Calculated properties

* Si2PN [P2/m, monoclinic]: r2SCAN0 (remark: doubtful: it includes the strain energy of another functional's geometry) ΔE_mix vs. Pnnm SiN and Pnnm SiP 272.6 meV atom⁻¹
* Ag2HgO4 [I41/a, tetragonal], neutral Ag vacancy defect, 28-atom cell: mTASK total spin magnetic moment of the cell 3.002 Bohr magnetons, maximum site-projected spin moment 0.610 Bohr magnetons
* Hf5CoZn4(110) surface [P4/mmm, tetragonal], 6.8 Å film: DFT (LDA) (remark: doubtful: it includes the strain energy of another functional's geometry) surface energy 2.33 J/m2
* Mg2SeI2 [P-3m1, trigonal]: DFT (LDA) atomic volume 26.7 Å³ per atom
* HfTaS2Se2 [Cm]: rVV10 atomic volume 22.6 Å³ per atom
* Ta3Nb4C2N5 [P3m1, trigonal]: PET-OMat-S (machine-learned potential) arithmetic mean of the Voigt and Reuss shear moduli 193.8 GPa, E_Hill 480.9 GPa, elastic stiffness coefficient c11 550.6 GPa, elastic stiffness coefficient c12 166.6 GPa, elastic stiffness coefficient c13 161.5 GPa, elastic stiffness coefficient c33 719.4 GPa
* stannite-type Cu2CdSiTe4: M05 calculated maximum gap around the Fermi energy 2.013 eV, calculated electronic gap between occupied and empty levels 2.013 eV
* SnGeS2Se2 [Cm, monoclinic], 2D slab, 2 layers: HSE06+D3 calculated lowest direct bandgap 1.055 eV, hole effective mass (harmonic mean over directions) 0.503 m0
* Ca2SnO4 [Pbam], Mo substituting for Ca, 1 in 8: r2SCAN+SOC (remark: doubtful: the moment doesn't fit the electron count, so bands are partly filled on this k-mesh) total spin magnetic moment of the cell 2.748 Bohr magnetons, maximum site-projected spin moment 2.334 Bohr magnetons, largest magnitude of the atomic orbital moment μL 0.052 Bohr magnetons
* Au5Al [P-62m, hexagonal], neutral Al vacancy defect, 36-atom cell, Au-rich: BEEF-vdW (remark: doubtful: it includes the strain energy of another functional's geometry) formation enthalpy 0.48 eV
* CrV2MoN4 [P3m1, trigonal]: DFT-PBEsol atomic volume 8.6 Å³ per atom
* BaSr2CaSb2O(100) surface [I4mm, tetragonal], 12.3 Å film: DFT-r2SCAN electron work function 2.88 eV